Computed values

At the r2SCAN+rVV10 level, a 5-atom indium cluster supported on monolayer PtSe2 in the 1T phase (no reaction with the surface) (remark: this method missed its lab check) shows a heaped or upright minus flat-lying energy difference of 0.42 eV.
According to HISS, the N-decorated O vacancy close to the interface of Al2O3 on Si(001) (0.2 Å into amorphous Al2O3 from interface 1, the upper Si(001) face against Al2O3) (remark: one site in one model; not checked against measurements) has an E_b(N) at constant q = 0 (vs. free N atom, E_b > 0 means bound) of 5.74 eV, a nitrogen binding energy referenced to the free atom for a Fermi level at the silicon valence band edge (positive when bound) of 5.74 eV, a binding energy relative to an isolated N atom with the Fermi level at Si midgap (positive = bound) of 6.26 eV and a binding energy E_b with respect to a free N atom (E_F at the Si CBM, E_b > 0 if bound) of 6.96 eV.
At the ωB97M-V/SMD//B3LYP-D4 level, the cleavage of the Hf–O bond of the hafnium silicate cluster model Hf(OSiH3)2(OH)-OSiH3 by HF2⁻ in water (with 3 extra explicit water molecules and 1 M etchant, route where the new group first attaches to the metal) (remark: this method missed its lab check; includes the metal's uptake of water; the metal may hold too few waters; forms with a further bridge, which can be much lower, were left out) shows a relative electronic energy of the third intermediate, uncleaved bond and a newly bound group other than H2O on the metal, referenced to the infinitely separated reactants of -174.8 kJ/mol, an electronic energy of the fourth transition structure (breaking of the Hf–O bond) measured from the reactants at infinite separation of -135.5 kJ/mol and a ΔE_elec of the product complex vs. separated reactants of -177.9 kJ/mol.
According to r2SCAN+rVV10, the band of the torsion of OH bonded to Hf (one mode per cell) at the reacting site before the step O-H* + Ru(EtCp)(dmpd) → O-Ru(EtCp)* + Hdmpd (dmpd = 2,4-dimethylpentadienyl) on hydroxylated monoclinic HfO2(-111), with 2.3 terminal OH and 2.3 bridging OH per nm² (1.3 nm² cell) has a band composition (share of the assigned motion) of 70 %.
According to r2SCAN, an O atom (bonded to 3 In; 1.93 Å from the defect) at interstitial H (charge -1; as a hydroxyl; nearest metals In at 2.4 Å, Ga at 2.6 Å, In at 2.6 Å, In at 2.7 Å and In at 2.8 Å) in amorphous indium gallium oxide with an atomic In:Ga ratio of 3:1 (remark: such values missed their lab check; a learned potential made the glass; it may ionize in a larger cell; metals trap two of the electrons, and in HSE06 such forms are almost never as stable as charge +1) has a ¹⁷O quadrupole coupling constant (C_Q) of 4.69 MHz and an EFG asymmetry parameter η of 0.68.
According to transition-state theory on PBEsol, a single Cu adatom at an A step (with a square microfacet) of Zr(0001) (remark: the same calculation in r2SCAN+rVV10 missed its lab check on barriers) has a rate constant k(25 °C) per path for descent of the step by hopping of 4.8 s⁻¹, a rate constant k(100 °C) per path for descent of the step by hopping of 1100 s⁻¹, a rate constant k(250 °C) per path for descent of the step by hopping of 490000 s⁻¹ and a rate constant k(400 °C) per path for descent of the step by hopping of 1.5e+07 s⁻¹.
At the r2SCAN ΔSCF on r2SCAN+rVV10 geometries level, a surface Ga atom (bonded to 3 O, and to O of the adsorbate; 0.4 Å below the adsorbate-free surface's top heavy atom) beside intact adsorbed HCOOH on bare (010) β-Ga2O3 (θ = 0.73 nm⁻²) (remark: its lab check passed, but had no case like this; the surface is metastable, as it has a lower form; its calibration, in a metal, may not carry over; at best metastable, as a reacted form is lower; a bond of the surface opens) shows a Ga 2p3/2 binding energy (referenced to the vacuum level of the adsorbate-free surface, calibrated to one measured line) of 1123.36 eV.
At the harmonic transition-state theory on optB88-vdW//rev-vdW-DF2 level, SiH2I2* → SiH2I* + I* on Br-precovered, Si-terminated tetragonal MoSi2(112) (6.5 Br/nm²) (1.24 nm² of surface per periodic cell) (remark: the same calculation in rev-vdW-DF2 missed its lab check on clean surfaces' barriers; the surface itself rearranges; the layer has a lower arrangement that the search missed; the barrier may be too high, as the path starts above the reactants' lowest state; the layer rearranges into a higher form than its reference, and a lower one may exist) shows a log10 k_fwd (s⁻¹) at 200 °C of -11.0, a log10 k_fwd (s⁻¹) at 300 °C of -7.0 and a log10 k_fwd (s⁻¹) at 400 °C of -4.1.
At the rev-vdW-DF2 level, one Pd atom filling a single Cu vacancy 3.5 Å beneath the Al-terminated (001) facet of CuAl2 (θ) (remark: this method missed its lab check on pure metals) shows a substitution energy of Pd for Cu relative to bulk Pd and bulk Cu of -1.23 eV.
At the ωB97M-V//ωB97X-D3(BJ) level, the gas-phase dissociation Mo(CO)5(py)⁻ → Mo(CO)5⁻ + pyridine (py: pyridine) (remark: not checked against measurements) shows a D(0 K) of 0.25 eV.
According to PBEsol, Ni (space group Fm-3m) (in shear on (111) along [-1-12], other stresses relaxed) (remark: past the first instability in PBEsol) has a shear stress based on instantaneous area at a shear strain γ of 17.5% of 15.7 GPa, a shear stress based on instantaneous area at a shear strain γ of 21% of 17.4 GPa, a shear stress based on instantaneous area at a shear strain γ of 24.5% of 18.1 GPa, a shear stress based on instantaneous area at a shear strain γ of 28% of 18.0 GPa and a shear stress based on instantaneous area at a shear strain γ of 31.5% of 17.2 GPa.
At the HSE06 level, Os on Si's site in beta-Si3N4 (space group P63/m) (charge +1, spin 1/2, about Cs symmetry, nucleus: Si with 4 N at 1.71 to 1.75 Å, 3.06 Å from the atom with the most spin, mean of 2 alike) (remark: the isotropic part lacks core polarization) shows a ²⁹Si HFC A_xx (principal value of smallest magnitude) of 3.81 MHz, an intermediate-magnitude principal value of the ²⁹Si hyperfine tensor of 4.98 MHz and a ²⁹Si principal hyperfine coupling constant of largest magnitude of 5.44 MHz.
At the r2SCAN on HSE06 geometries level, a Ni_{La} center in hexagonal La2O3 (charge 0, spin 3/2, about C3v symmetry, nucleus: O with 1 Ni at 1.94 Å and 3 La at 2.35 Å, 1.94 Å from the atom with the most spin) shows a ¹⁷O C_Q of -4.13 MHz and a Voronoi atomic spin population ρ of 0.169 electrons.
At the r2SCAN+rVV10 level, the band of the Si-H stretch of SiH2 bonded to three Ir (the higher in wavenumber of 2 such; one mode per cell) at the reacting site before the step SiH3* → SiH2* + H* (earlier: SiH4 dissociates at its bond to H) on clean Ir(111) surface (cell covering 1.0 square nanometres) (remark: not checked against measurements; one H had left the Si atom beforehand, which the equation doesn't show) shows an IR intensity per cell with the field normal to the surface of 26 km/mol.
At the HISS level, C on O's site with added H near the interface of amorphous Al2O3 on amorphous InGaZn4O7 (0.3 Å into the amorphous Al2O3 from interface 1) (remark: one site in one model; includes a wider rearrangement of the stack; the same calculation in HSE06 missed its lab check) shows a (+3/+1) charge transition level above the VBM of amorphous InGaZn4O7 of 2.95 eV.
According to r2SCAN, vacancy-assisted Bi migration in Ta2AlC (space group P63/mmc) (substitutional on the Al site, paired with V_Al) has a transition-state bismuth magnetic moment of 0 μB, a relaxation volume ΔV_rel at the transition state of 7.0 Å^3, a nearest bismuth-tantalum distance at the transition state of 2.85 Å and a nearest bismuth-aluminum distance at the transition state of 2.94 Å.